r2SCAN gives BiMnO₆Pb (P3̄1c) a cell volume per atom of 13.0 Å3/atom.

r2SCAN+U gives Ba₂MnNbO₆ (C2/c) a cell volume per atom of 13.4 Å3/atom.

r2SCAN+rVV10 gives CaCl₆CsTl (P312) a cell volume per atom of 35.0 Å3/atom.

r2SCAN predicts that Pd₄Sb₄Ti₃ (I4̄2m) has a cell volume per atom of 21.1 Å3/atom.

r2SCAN predicts that BaF₆Sc (R3̄m) has a cell volume per atom of 15.1 Å3/atom.

r2SCAN gives C₇Mo₂Sc₅ (Cmmm) a cell volume per atom of 12.6 Å3/atom.

r2SCAN+rVV10 predicts that C₁₂H₁₁Cl₂HgNOS (P1̄) has a cell volume per atom of 11.6 Å3/atom.

r2SCAN+rVV10 predicts that C₁₃H₁₅NO₄ (P1̄) has a cell volume per atom of 8.8 Å3/atom.

r2SCAN gives Cr₂RuV₃ (P4/mmm) a cell volume per atom of 12.8 Å3/atom.

r2SCAN gives As₄Ni₃PdTi₂Zr (Pm) a cell volume per atom of 15.6 Å3/atom.

r2SCAN predicts that Ga₄La₂SnZn₃ (P4̄m2) has a cell volume per atom of 20.6 Å3/atom.

r2SCAN predicts that MgSe₄Ti₂ (C2/m) has a cell volume per atom of 21.1 Å3/atom.

r2SCAN+rVV10 predicts that AuBi₂Ca₄ (R3̄m) has a cell volume per atom of 30.4 Å3/atom.

r2SCAN+rVV10 predicts that Fr₂Se₂SnTe (C2/m) has a cell volume per atom of 43.0 Å3/atom.

r2SCAN gives FeIn₅Sc (P4/mmm) a cell volume per atom of 21.8 Å3/atom.

r2SCAN gives B₃H₁₂U (Fm3̄c) a cell volume per atom of 11.5 Å3/atom.